At the r2SCAN meta-GGA level, a V_Sc⁰ center (12-fold site) in Sc₄CSe₃ [Cmmm] (pure-element reservoirs, 32-atom supercell) shows an E_f of 1.96 eV.
At the optPBE-vdW level, the (112̄0) surface plane of Na₆AsBi [P6̄m2] (5.2-Å-thick slab) shows an electron affinity of 2.84 eV.
At the AM05 level, a Pb_Tl center (site 1 of 2) in NaTl₂BiI₆ [R3] (doped with 25% lead) shows a net spin magnetic moment per cell of 1 Bohr magnetons and a maximum atom-resolved spin moment of 0.399 Bohr magnetons.
At the r2SCAN meta-GGA level, a Zr_Sc center in Sc₂MoGa₅ [I4mm] (site fraction 1/8) shows an a of 6.183 Å, a cell parameter along the c axis of 6.957 Å, an average bond length at the dopant site (14 nearest neighbors) of 3.007 Å and a ΔV_atom/V_atom of 0.098 %.
At the r2SCAN meta-GGA level, Hf₂B₃ [Cmcm] shows a mean atomic volume of 11.1 Å3/atom.
At the r2SCAN meta-GGA level, the (100) surface plane of Sr₂ZnSb₂ [Cmc2₁] (9.2-Å-thick slab) shows an E_vac − E_VBM of 3.81 eV.
According to DFT-LDA, RhCu₈ [I4/mmm] has a mean density of states in a window of roughly ±0.4 eV centred on EF of 0.462 states/eV per atom.
At the optB88-vdW level, TaTe₄ (tantalum tetratelluride) [C2/c] shows a calculated energy gap between occupied and unoccupied states of 0.000 eV.